Computed values

crystal; space group; system; method; result
tetragonal Np2 Te5; P42/nmc; -; DFT (PBEsol); atomic volume 27.6 A^3/atom
trigonal Bi2 N2 O2 Si1; P-3m1; on the lattice of Bi2CN2O2; evGW0@r2SCAN; calculated E_g 1.23 eV
orthorhombic Fe3 Hf1 Ni1 Pt1; Pmm2; at 2.5 GPa; DFT (PBEsol); "a-axis length 2.735 Å; b lattice parameter 3.521 Å; cell parameter along the c axis 8.139 Å; density ρ 12.71 g/cm^3; average nearest-neighbor distance 2.515 Å; average nearest-neighbor distance at the 12-coordinate Hf site 2.724 Å"
Cs2BaZn2Te4; C2/m; -; BEEF-vdW; electron effective mass 0.47 m₀